Calculated properties

| compound | space group | case | functional | remark | result |
|---|---|---|---|---|---|
| HCN_ads on rhodium (211) | - | - | detailed balance with unit sticking on optB88-vdW//rev-vdW-DF2 | the same calculation in rev-vdW-DF2 missed its lab check on binding energies | log10 of the desorption rate constant in s⁻¹ at 200 °C -4.3; log10 of the desorption rate constant in s⁻¹ at 300 °C -0.6; log10 of the desorption rate constant in s⁻¹ at 400 °C 2.0 |
| gaseous FeH(CO)3 | - | name: tricarbonylhydridoiron | r2SCAN-D4//ωB97X-D3(BJ) | not checked against measurements | ionization energy without geometry relaxation 8.53 eV; first adiabatic ionization energy 8.35 eV; E(neutral) − E(anion) with both at the neutral equilibrium geometry 1.35 eV |
| hydroxyl-terminated α-Al₂O₃(0001) (15.3 μ-OH/nm²) | - | band of the bend of OH bonded to two Al (the 3rd highest in wavenumber of 4 such; 4 modes per cell) at the reacting site after the step O-H* + O-MoF5* → (O)2MoF4* + HF (earlier: MoF6 binds at O-H and loses F as HF), 1.4 nm² supercell | r2SCAN+rVV10 | the product may have lower forms | portion of the band attributable to the stated motion 72 % |
| bare β-Si3N4(0001) | - | Cl atom (bonded to Al, and to Si of the surface) of intact adsorbed AlMe2Cl, coverage 0.67 per nm² | HSE06 ΔSCF on r2SCAN+rVV10 geometries | its lab check passed, but had no case like this; the surface is metastable, as it has a lower form; at best metastable, as a reacted form is lower | Cl 2p3/2 core ionization energy (relative to the vacuum level of the surface with no adsorbate, calibrated using one experimental peak) 206.46 eV |
| amorphous ZrO2 on amorphous Al2O3 | - | Zr atom (bonded to 6 O at 2.00 to 2.73 Å; 2.0 Å from the defect's centre; 0.5 Å into the amorphous ZrO2 from the interface) at an O vacancy (charge 0; 0.6 Å into the amorphous ZrO2 from the interface) in a stack | r2SCAN ΔSCF on HSE06 geometries | atoms' shifts narrowly missed their lab check; one small model of the interface | Zr 3d binding energy shift with respect to the same atom without the defect -0.93 eV |
| a-In–Ga–Zn–O with cation ratio In:Ga:Zn = 3:2:1 | - | O atom (bonded to 4 In; 3.94 Å from the defect) at an O vacancy holding two H (charge 0; as two H on metals; the missing O was bonded to 2 In, 1 Ga and 1 Zn; nearest metals Zn at 1.9 Å, Ga at 2.1 Å, In at 2.5 Å, In at 3.1 Å and In at 3.6 Å) | r2SCAN | not checked against measurements; a learned potential made the glass; with the core hole its sign may differ | initial-state contribution to the O 1s binding energy shift from the average over O atoms in the defect-free film -0.23 eV; initial-state O 1s core-level shift (CLS) from the same atom's binding energy in the pristine structure 0.08 eV |
| InP (001) (2x4 mixed-dimer reconstruction, otherwise clean) | - | reaction C2H5* → C2H5(g) (desorption of a radical) at a surface In atom, an adjacent P free of adsorbates, cell area 2.77 nm² | r2SCAN+rVV10 | - | length of the In-C bond before it breaks 2.20 Å |
| gas-phase dissociative ionization e⁻ + GeHEt3 → GeEt3⁺ + H + 2 e⁻ | - | - | B2GP-PLYP-D3(BJ)//ωB97X-D3(BJ) | not checked against measurements | thermochemical reaction threshold ΔE(0 K) 9.58 eV |
| bond scission of CaF⁺ in vacuum leading to separated Ca⁺ and F | - | - | ωB97M-V//ωB97X-D3(BJ) | not checked against measurements | 0 K dissociation energy 5.77 eV |
| RbTe₆ | C2/c | structure optimized with r2SCAN, axes chosen so that c > a > b | r2SCAN + spin-orbit coupling + Boltzmann transport with a constant relaxation time | the same calculation in r2SCAN missed its lab check on Hall coefficients for a constant mean free path; without dispersion, so weakly bound layers or chains may lie too far apart; so anisotropic that a polycrystal's value can lie far from the mean; numerically unsure, as it hardly conducts in one direction | ordinary Hall coefficient R0 in the weak-field limit at 295 K, averaged over directions (negative for electron-like carriers) -16.7 ×10⁻¹⁰ m³/C |
| the reaction Ni(iPr-amd)2* → Ni(iPr-amd)* + iPr-amd* on Si-terminated NiSi2(111) | - | iPr-amd: N,N'-diisopropylacetamidinate | RPBE//rev-vdW-DF2 | the path may rise further; only an estimate, as no saddle converged | ETS − EIS, with the adsorbed reactant as initial state 1.27 eV; transition-state energy relative to the gas-phase reactant 1.17 eV |
| LuNiGa₄ | Cmcm | r²SCAN geometry, a < c < b setting | r2SCAN + spin-orbit coupling + Boltzmann transport with a constant relaxation time | the same calculation in r2SCAN missed its lab check on Hall coefficients for a constant mean free path; so anisotropic that a polycrystal's value can lie far from the mean | initial slope dρ_H/dB of the ordinary Hall resistivity for B ∥ a at 295 K (negative if electron-like) 1.32 ×10⁻¹⁰ m³/C; ordinary Hall coefficient R0 at 295 K in a weak field parallel to b (negative for electron-like carriers) 1.96 ×10⁻¹⁰ m³/C; low-field ordinary Hall coefficient RH at 295 K for B ∥ c 0.864 ×10⁻¹⁰ m³/C; ordinary Hall coefficient R0 in the weak-field limit at 295 K, averaged over directions (negative for electron-like carriers) 1.38 ×10⁻¹⁰ m³/C |